compound  method  remark  result
a-B$_{0.45}$N$_{0.4}$H$_{0.1}$C$_{0.05}$ (mass density 2.497 g cm⁻³)  r²SCAN+rVV10  a learned potential made the glass  average Born effective charge of B 2.03 e; average Born effective charge of C -1.09 e; average Born effective charge of H 0.07 e; average Born effective charge of N -2.14 e
a-Zr$_{0.72}$Si$_{0.28}$O$_2$  r²SCAN+rVV10  a learned potential made the glass  minimum thermal conductivity at 300 K (Cahill-Pohl model) 1.1 W/(m·K); Cahill-Pohl minimum thermal conductivity at high temperature 1.3 W/(m·K); longitudinal wave velocity 5.95 km/s; transverse elastic wave velocity 3.22 km/s